{"compound": "AlN", "space_group": "P63mc", "system": "wurtzite structure, in compression along [2-1-10], other stresses relaxed", "method": "RPBE", "true compressive stress at 0.8% compression [GPa]": 2.55, "true compressive stress at 2% compression [GPa]": 6.56, "true compressive stress at 4% compression [GPa]": 13.8, "true compressive stress at 6% compression [GPa]": 21.9, "true compressive stress at 8% compression [GPa]": 30.9, "true compressive stress at 10% compression [GPa]": 40.9}